DFT results

formula & space group & case & functional & remark & result \\
\hline
CSi$_{13}$ & R3 & - & r²SCAN & - & hole mass (harmonic mean over directions) 0.292 m_e; shear modulus (Hill average) 76.99 GPa; Young's modulus (Hill average) 186.1 GPa; elastic constant C11 217.3 GPa; elastic constant C12 54.75 GPa \\
SnGe$_{2}$Si$_{3}$N$_{8}$ & Pm & under biaxial strain of +1.2% in the (001) plane & PBEsol & doubtful & hole mass (harmonic mean over directions) 1.382 m_e \\